DFT results

one Na atom on a free-standing h-BN sheet, one layer thick, with a 21.8° grain boundary built from 5-7 dislocation cores with N-N bonds / r2SCAN+rVV10 (remark: this method missed its lab check) / E_bind at the most favourable binding site, free-atom reference, positive when bound: 0.17 eV / transition-state energy for penetration relative to the free atom: 5.03 eV / E_f at the lowest-energy site (μ_Na = bulk Na): 0.96 eV / transition-state energy for passing through the sheet, relative to bulk Na: 6.17 eV / energy at the most stable site relative to an adatom on the pristine sheet: -0.03 eV / saddle-point energy for permeation through the sheet, relative to an adatom on the pristine sheet: 5.17 eV
amorphous InGaZnO4 (cooled at 270 K/ps), O atom (bonded to 2 Ga and 1 Zn; to 2 Ga and 2 Zn without the defect; 2.37 Å from the defect) at an O vacancy (charge +2; the missing O was bonded to 2 Ga and 1 Zn; nearest metals Ga at 2.1 Å, Ga at 2.7 Å, Zn at 2.7 Å, Ga at 3.4 Å and Zn at 3.9 Å) / LAK on r2SCAN geometries (remark: such values missed their lab check; a learned potential made the glass; the sign means little, as η is near 1) / ¹⁷O quadrupole coupling constant (C_Q): 4.69 MHz
single Rh adatom on α-cristobalite SiO2(101) with 4.9 Cl per nm², adsorbed without reacting with the surface / HSE06+D3(BJ)//r2SCAN+rVV10 (remark: the same calculation in r2SCAN+rVV10 missed its lab check; rests on an intact structure that is metastable against reacting with the surface) / energy required to remove the adatom from the surface to vacuum as a free atom: 1.23 eV
decomposition of adsorbed CH3NH to adsorbed CH3 and adsorbed NH on Si/Ti-terminated Ti5Si3(0001) / optB88-vdW//rev-vdW-DF2 (remark: the same calculation in rev-vdW-DF2 missed its lab check; the program warned about an electronic state) / activation energy from the adsorbed reactant: 0.82 eV
unpassivated germanium (100) in the p(2×2) tilted-dimer structure, Cl atom (in ClH2Si; bonded to Si) of reacted SiH2Cl2 (split into ClH2Si (on Ge) and Cl (on Ge)), adsorbed at a surface density of 0.78 × 10¹⁴ per cm² / r2SCAN on r2SCAN+rVV10 geometries (remark: other products may be lower) / initial-state Bader charge of Cl (no core hole): -0.78 e / Bader charge on core-ionised Cl, counting the hole's positive charge: -0.02 e / adsorbate Bader electron gain in the core-hole state (overstates charge transfer): 0.36
adsorbed CHCHCC on Si-terminated CoSi2(111) / rev-vdW-DF2 / net charge of the adsorbed species by Bader analysis: -2.13 e / work function change upon adsorption at one adsorbate per 1.12 nm²: -0.40 eV / highest harmonic vibrational frequency of the adsorbate: 3062 cm⁻¹
MgCl2(10-14), reaction Mg(NMe2)* + Cl* + HNMe2(g) → Mg(NMe2)2* + HCl(g) at a top Mg atom (originally bonded to 5 Cl), 1.56 nm² cell / RPBE//r2SCAN+rVV10 (remark: not checked against measurements) / energy change on ligand uptake: 1.60 eV
MoO2Cl2(ads) → MoO2Cl(ads) + Cl(ads) on Si-terminated Mo3Si(110) / RPBE//rev-vdW-DF2 (remark: this method puts whole depositions too far uphill) / reaction energy with each species adsorbed separately: -0.59 eV
amorphous In-Ga-Zn oxide (In:Ga:Zn = 3:2:1), O atom (bonded to 1 In and 2 Ga; to 2 In and 2 Ga without the defect; 1.86 Å from the defect) at interstitial H (charge +1; as a hydroxyl; nearest metals Zn at 2.4 Å, Ga at 2.5 Å, In at 2.6 Å, In at 2.9 Å and Ga at 3.0 Å) / DFT-r2SCAN (remark: not checked against measurements; a learned potential made the glass; without the cell's charged background, about 0.2 eV higher per unit of positive charge; with the core hole its sign may differ) / initial-state O 1s binding energy relative to the average for oxygen in the defect-free film: 0.67 eV / initial-state O 1s core-level binding energy shift relative to the same atom in the defect-free structure: 0.24 eV
Si (001) (2x1, otherwise H-covered, dimer partner of first atom: 1 C), reaction Cl* + H* → HCl(g) (recombinative desorption) at neighbouring atoms of two dimers in one row (Si-Cl and Si-H), surface supercell of 2.36 nm² / HSE06-D3(BJ)//r2SCAN+rVV10 (remark: r2SCAN+rVV10 missed its lab check on barriers; a state with two lone dangling bonds may have a lower, spin-polarized form; the saddle may be that of another motion) / energy barrier: 3.18 eV / reverse activation energy from the adsorbed products: 0.07 eV / energetic span of the reaction path, desorption included (largest rise from any state to a later one): 3.32 eV
SiCl2CH2CHCH2* → SiClCH2CHCH2* + Cl* on Ni/Si-terminated NiSi(111) / optB88-vdW//rev-vdW-DF2 (remark: not checked against measurements; the surface itself rearranges) / reaction energy with each species adsorbed separately: -0.50 eV
additional C atom in a-Ta2N, mean of the supercells, without zero-point correction / PBEsol on rescaled r2SCAN geometries (remark: not checked against measurements; an unconverged hop may be higher; for H in metallic glasses such barriers are mostly above the measured ones; a learned potential made the glass) / activation energy of permeation (per atom, from diamond): 1.29 eV / diffusion activation energy E_D: 2.58 eV
Si–O bond-breaking step in the wet etching of SiO2 (modeled by the Si(OSiH3)(OH)2-OSiH3 cluster) by aqueous HF with HCl, extra explicit H2O: 3, etchant: 1 mol/L, preassociated, mechanism: associative, path: alternative to lowest found / ωB97M-V/C-PCM//B3LYP-D4 (remark: this method missed its lab check) / Gibbs energy of activation at 25 °C taken as the largest increase from the reactants or any preceding minimum: 69.4 kJ/mol
SnClI + Cl⁻ channel of DEA to gaseous SnCl2I / B2GP-PLYP-D3(BJ)//ωB97X-D3(BJ) (remark: not checked against measurements) / thermochemical onset at 0 K: -1.61 eV
zincblende BN, W_B defect, q = +1, S = 2/2, without phonon–carrier scattering, n_def = 1×10²⁰ cm⁻³ / r2SCAN + T-matrix and Boltzmann transport (remark: this method missed its lab check on dopants that give free carriers; the defect's scattering is probably a little low; leaves out scattering by the defect's spin or reorientation) / κ_L at 200 K: 296 W/m-K / κ_L at 400 K: 270 W/m-K / κ_L at 600 K: 239 W/m-K
conversion of one MoBr4(g) with 2 CH3CH(CH3)OH(g) to Mo(s), releasing 2 CH3C(CH3)O(g) and 4 HBr(g) / CCSD(T) with measured sublimation enthalpies / reaction enthalpy at 298 K: 1.07 eV